Computed values

Crystal  Case  Method  Remark  log10(R_Cu(111)/R_SiO2) for uptake at 150 °C  log10(R_Cu(111)/R_SiO2) for uptake at 250 °C
clean Cu(111) vs. amorphous SiO2 with 4.1 OH/nm²  initial uptake of bis(cyclopentadienyl)cobalt after the inhibitor acetic acid (100 Pa; a layer with a one-molecule gap in each cell wherever it stays), precursor supplied at 10 Pa  transition-state theory on r²SCAN+rVV10 (no better than guessing on published processes)  this method missed its lab check on sticking probabilities; first steps on ideal surfaces, not a film's selectivity; one patch of a glass that a learned potential made; the slab has a lower form; this approach missed its lab check on selectivity; uptake on Cu(111) is rough  -1.1  -1.0